Computed values

bare monoclinic-phase ZrO2 (-111) substrate, surface Zr atom (bonded to 6 O, and to O of the adsorbate; 0.8 Å below the adsorbate-free surface's top heavy atom; one of 2 alike) beside intact adsorbed acetic acid, adsorbed at an areal density of 0.75/nm² by HSE06 ΔSCF on r2SCAN+rVV10 geometries (remark: its lab check passed, but had no case like this; its calibration, in a metal, may not carry over; at best metastable, as a reacted form is lower; less sure for a transition metal in a compound) -> Zr 3d5/2 BE (vs. E_vac of the adsorbate-free surface, one-point calibration to experiment) 186.67 eV
wz-AlN with a cation-site Gd concentration of 33.3%, ε = -2% (biaxial), (0001) film, Al32Gd16N48 SQS supercell, collective wurtzite-to-wurtzite inversion via the layered-hexagonal geometry by r2SCAN+rVV10 (remark: this method missed its lab check; real films switch at far lower fields) -> intrinsic switching field from the maximum slope of the energy path, forward 42.9 MV/cm, homogeneous-switching coercive field from the path's steepest slope, backward 41.5 MV/cm
SiClF adsorbed on the (111) facet of CoSi2 with Si as the terminating layer by rev-vdW-DF2 -> q_ads (Bader) 0.05 e, adsorbate-induced work function change, one adsorbate per 1.12 nm² 0.14 eV, ω_max of the adsorbate (harmonic) 827 cm-1
beta-Ga2O3 (C2/m) containing 3.2×10²¹ hafnium atoms per cubic centimeter in place of 8.33% of its gallium atoms, uncharged dopants in a regular array, each next to 6 oxygen atoms, r2SCAN lattice as before doping, SOC ignored by r2SCAN (remark: not checked against measurements) -> computed host E_g without dopants 2.965 eV
RhCl3* + H* → RhCl2* + HCl* on Si-terminated RhSi(011) (MnP-type, b < a < c) by RPBE//rev-vdW-DF2 (remark: the saddle is only one stage's, and another may be higher; DFT didn't follow the whole path) -> activation energy relative to the separately adsorbed reactants 0.88 eV
w-AlN, hydrogen-titanium pair (H_i–Ti_Al), defect charge 0, Cs point symmetry by r2SCAN -> H–Ti bond length at the defect 1.719 Å, total spin moment m_spin 0 μ_B
tetragonal (P42/nmc) Hf0.5Zr0.5O2 with Y on 6.25% of the cation sites and compensating vacancies on 1.56% of the O sites, clamped to the polar phase's (111) plane at +3% biaxial strain, in its own lowest orientation, one quasi-random Hf15Zr15Y2O63 cell by r2SCAN+rVV10 (remark: the tetragonal cell is distorted, and is tetragonal only on average) -> Q_Bader(Y), mean 2.27 e, Q_Bader(Hf), mean 2.73 e, Q_Bader(Zr), mean 2.69 e, Q_Bader(O), mean -1.36 e
(0001) LaF3 surface, ligand transfer F* + Hacac → acac* + HF, which hands acac to a top La atom (originally bonded to 9 F), surface unit cell of 1.33 nm² by ωB97M-V//r2SCAN+rVV10 (remark: not checked against measurements; other bonds change too; the product has a lower form) -> energy of reaction between the separated reactants and the separated products 0.23 eV, energy to desorb the gaseous product 0.69 eV
N on O's site in amorphous In-Ga-Zn oxide (In:Ga:Zn = 4:1:1), at an O site originally bonded to In at 2.05 Å, In at 2.18 Å, In at 2.26 Å, In at 2.46 Å, Fermi level at the conduction band minimum, against ½N2 and ½O2 by HSE06 (relaxed in HSE06) (remark: a learned potential made the glass; not checked against measurements, and a related check on crystals missed; one site in one model) -> E_form, charge state +1 5.20 eV, E_form, charge state 0 4.66 eV, E_form, charge state -1 4.43 eV
SiC [F-43m], slip by 1/2[1-10] on (111), in the shuffle set, under 2% compressive biaxial strain in the plane by r2SCAN (remark: not checked against measurements) -> unstable stacking-fault energy, also relaxed sideways 3710 mJ/m², normalised shear displacement at the peak of the γ-line, relaxed laterally and along the normal 0.5
diamond cubic Si [Fd-3m], interstitial C, charge +1, spin 1/2, about C2v symmetry, nucleus: Si with 1 C at 1.77 Å and 2 Si at 2.29 Å, 1.77 Å from the atom with the most spin by PBEsol on HSE06 geometries (remark: another electronic state than HSE06's) -> net spin within the atom's Voronoi cell 0.007 electrons
clean (-111) facet of m-ZrO2, reaction Zr* + 4 Hacac(g) → Zr vacancy holding 4 H + Zr(acac)4(g) at a top Zr atom (originally bonded to 6 O), surface unit cell of 1.33 nm² by RPBE//r2SCAN+rVV10 (remark: r2SCAN+rVV10 missed its lab check on which materials etch) -> overall energy of reaction per atom etched -0.80 eV
(100) face of palladium with one tantalum atom incorporated substitutionally in its first atomic layer by rev-vdW-DF2 (remark: this method missed its lab check on pure metals) -> Ta-for-Pd substitution energy vs. solid tantalum and palladium -2.04 eV, E_seg (vs. equivalent site 3.9 Å deep, negative when this site is preferred) 1.10 eV
fluorine incorporated in place of oxygen in an amorphous oxide of In, Ga and Zn in the atomic ratio 2:3:1, at an O site with original bond lengths of 1.84 and 1.85 Å (Ga–O) and 2.16 Å (In–O), E_F at the CBM, relative to ½F2 and ½O2 by HISS (remark: a learned potential made the glass; not checked against measurements; one site in one model; the ion has left its site, so it's more like an interstitial near a neutral vacancy) -> E_form, charge state -1 0.91 eV
gaseous Mo(acac)2(OH)2, acac: acetylacetonate by r2SCAN-D4//ωB97X-V (remark: the singlet is spin-contaminated, so the true gap may be twice this) -> singlet–triplet gap (E_S − E_T) 42.2 kJ/mol
the reaction Al(CH3)I2* → Al(CH3)I* + I* on Al-terminated Al3Ti(110) by RPBE//rev-vdW-DF2 -> activation energy (E_a) relative to the adsorbed reactant state 0.03 eV, E_TS relative to the gas-phase reactant -1.01 eV
rhombohedral YOF, interstitial titanium (Ti_i) by r2SCAN with HSE06 band edges (remark: a lower state may be missing; an unsure finite-size correction; a charge may not be stable; such peaks were too low in GaN) -> emission peak energy for radiative electron capture in charge state +3 3.25 eV
*Al(CH3)3I → *Al(CH3)3 + *I over Mo(110) by harmonic transition-state theory on rev-vdW-DF2 (remark: this method missed its lab check on barriers; further bonds break past the saddle) -> log10 of the backward rate constant in site⁻¹ s⁻¹ at 300 °C and unit coverages 3.4
gas-phase EI fragmentation Sn(OH) + e⁻ → [OH]⁺ + Sn + 2e⁻ by r2SCAN-D4//ωB97X-D3(BJ) (remark: not checked against measurements; an atom's spin-orbit lowering may be too small) -> E_th (thermochemical, 0 K) 16.71 eV
GaN [P63mc], wurtzite structure, in tension along [10-11], other stresses relaxed by r2SCAN (remark: this method missed its lab check) -> theoretical tensile strength, taken at the first true-stress peak 36.7 GPa, ratio of theoretical strength to Young's modulus (σ_th/E) 0.142
first-order saddle point on the gas-phase potential energy surface for NH3 + SiH(OSiH3)3 → H2 + Si(NH2)(OSiH3)3, singlet path; second reactant: a molecular model of a hydride; surface modeled: silica by ωB97X-D3(BJ) -> imaginary frequency magnitude 927 cm-1, Hirshfeld fragment charge (first reactant) 0.28 e
electron-attachment-induced cleavage of vapor-phase HfCl2Br2 into neutral HfCl2Br and the atomic bromine anion by PBE0-D3(BJ)//ωB97X-D3(BJ) (remark: not checked against measurements) -> E_th (thermochemical, 0 K) 1.25 eV
gas-phase electron-impact dissociative ionization e + PbOF → PbO⁺ + F + 2e by r2SCAN-D4//ωB97X-D3(BJ) (remark: not checked against measurements) -> E_th (thermochemical, 0 K) 12.08 eV
Ga-Zn-O in the amorphous phase (Ga:Zn at. ratio 5:1), Zn atom (bonded to 4 O and 1 H; to 5 O without the defect; 2.11 Å from the defect) at an O vacancy holding two H (charge +2; as one H on metal and a hydroxyl; the missing O was bonded to 2 Ga and 2 Zn; nearest metals Ga at 1.8 Å, Zn at 2.2 Å, Ga at 2.3 Å, Zn at 2.5 Å and Ga at 3.2 Å) by r2SCAN (remark: such values missed their lab check; a learned potential made the glass) -> ⁶⁷Zn NQCC (C_Q) 12.5 MHz, quadrupolar asymmetry parameter η_Q 0.29